First-principles data

At the PBEsol level, migration of the Si_Zn–V_Zn pair in wurtzite zinc monoxide (path: the lowest for long-range travel within one plane, charge 0) (remark: a rival form or path lies close; not checked against measurements) shows a volume of migration, defined as +∂Em/∂p of -3.1 Å³, a slope of migration energy vs. tensile biaxial strain in the (001) plane of 11 meV/%, a lower limit over orientations of the slope of hopping barrier versus tensile strain, uniaxial loading along [100] of -7 meV/% and a max. dE_m/dε over orientations (uniaxial stress ∥ [100], tensile ε > 0) of 23 meV/%.
According to r2SCAN-D4//ωB97X-D3(BJ), the reaction RhF2Cl(g) → RhFCl(g) + F(g) (remark: not checked against measurements) has a bond dissociation energy at 0 K of 3.41 eV.